DFT results

1. Sr₂ZnN₂ [I4/mmm]: r2SCAN+rVV10 E_form -0.77 eV per atom
2. BiInS₃ [P2₁/m]: r2SCAN+rVV10 E_form -0.55 eV per atom
3. InGaTeS₂ [Cmc2₁]: r2SCAN+rVV10 E_form -0.65 eV per atom
4. Nd₂NiSb₂ [P6₃mc]: r2SCAN+rVV10 E_form -1.12 eV per atom
5. GdNbO4 [C2/c]: r²SCAN E_form -3.41 eV per atom
6. BaMgF₄ [Cmcm]: r2SCAN+rVV10 E_form -4.06 eV per atom
7. Heusler Ni₂MnSb [Fm-3m]: r²SCAN E_form -0.19 eV per atom
8. MgVF₅ [C2/c]: r2SCAN+U E_form -3.44 eV per atom
9. AlHf4N3 [Pm-3m]: r²SCAN E_form -0.90 eV per atom
10. CuSbSe [Pnma]: vdW-DF-cx E_form -0.07 eV per atom
11. orthorhombic LaYO₃ [Pnma]: HSE E_form -3.59 eV per atom
12. Ta₅Mo₁₁ [P4/mmm]: r²SCAN E_form -0.17 eV per atom